Calculated properties

InAlS3 (C2/m) by MACE-MPA-0+D3(BJ) (machine-learned potential) (remark: without LO-TO splitting) => ω_max(Γ) 492 cm-1
LaY4Al2 (R-3m) by GGA-PBEsol (remark: without LO-TO splitting) => ω_max(Γ) 253 cm-1
ScIn2N3 (P3m1) by PET-MAD-S 1.6 (machine-learned potential) (remark: without LO-TO splitting) => ω_max(Γ) 611 cm-1
NiAuSn3 (P21/c) by SevenNet-0 (machine-learned potential) (remark: without LO-TO splitting) => ω_max(Γ) 196 cm-1
Ni5Cu4 (I4/mmm) by GGA-PBEsol (remark: without LO-TO splitting) => ω_max(Γ) 268 cm-1
ScHfN (P3m1) by GGA-PBEsol (remark: without LO-TO splitting) => ω_max(Γ) 514 cm-1
YGeS (I4/mmm) by GGA-PBEsol (remark: without LO-TO splitting) => ω_max(Γ) 294 cm-1
CaLaNiCu (Amm2) by SevenNet-l3i5 (machine-learned potential) (remark: without LO-TO splitting) => ω_max(Γ) 177 cm-1
TiV2Cr (P4/mmm) by PET-OMat-S (machine-learned potential) (remark: without LO-TO splitting) => ω_max(Γ) 272 cm-1
GdAgSi (P-62m) by GGA-PBEsol (remark: without LO-TO splitting) => ω_max(Γ) 276 cm-1
Zr2GaN (R3m) by SevenNet-l3i5 (machine-learned potential) (remark: without LO-TO splitting) => ω_max(Γ) 440 cm-1
Sr2InAs2 (Cmc21) by GGA-PBEsol (remark: without LO-TO splitting) => ω_max(Γ) 177 cm-1
Y3CTe (Cmcm) by PET-MAD-S 1.6 (machine-learned potential) (remark: without LO-TO splitting) => ω_max(Γ) 427 cm-1
Cd3Zn3S4Se2 (C2) by PET-OMAD-S (machine-learned potential) (remark: without LO-TO splitting) => ω_max(Γ) 302 cm-1
SrLa2Ag (P4mm) by PET-OMAD-S (machine-learned potential) (remark: doubtful: it relaxed to a cell whose proportions differ from the given one's by over 8%; without LO-TO splitting) => ω_max(Γ) 103 cm-1
MgNi2Ga (P4/mmm) by GGA-PBEsol (remark: without LO-TO splitting) => ω_max(Γ) 296 cm-1